Calculated properties

| Formula | Symmetry | Case | Method | Result |
|---|---|---|---|---|
| LiMgAlF6 | P312 | - | r2SCAN meta-GGA | crystal density 3.26 g/cc; ΔE vs. competing phases 10 meV per atom; cohesive energy (E_coh) 5.07 eV/atom |
| KNi2Te2 | I4/mmm | - | r2SCAN meta-GGA | crystal density 5.69 g/cc; ΔE vs. competing phases 25 meV per atom; cohesive energy (E_coh) 3.40 eV/atom; density of states at the Fermi level 0.34 per eV per atom |
| TiBeSi | P63/mmc | - | r2SCAN meta-GGA | crystal density 3.74 g/cc; ΔE vs. competing phases -4 meV per atom; cohesive energy (E_coh) 4.94 eV/atom; density of states at the Fermi level 0.24 per eV per atom |
| MgRu2Sb | I4/mmm | - | r2SCAN meta-GGA | crystal density 9.42 g/cc; ΔE vs. competing phases 72 meV per atom; cohesive energy (E_coh) 4.41 eV/atom; density of states at the Fermi level 0.42 per eV per atom |
| BaRhPt3Au | P-6m2 | - | r2SCAN meta-GGA | crystal density 14.50 g/cc; cohesive energy (E_coh) 5.11 eV/atom; density of states at the Fermi level 0.61 per eV per atom |
| LiRhSi | Pnma | NM calculation | r2SCAN meta-GGA | crystal density 5.69 g/cc; cohesive energy (E_coh) 4.56 eV/atom; density of states at the Fermi level 0.35 per eV per atom |
| FeMoCl6 | P2 | - | r²SCAN+U+rVV10 | crystal density 3.40 g/cc |
| Sr2CoMnO6 | I4/mmm | - | r²SCAN+U | crystal density 5.61 g/cc; ΔE vs. competing phases 61 meV per atom; density of states at the Fermi level 0.44 per eV per atom |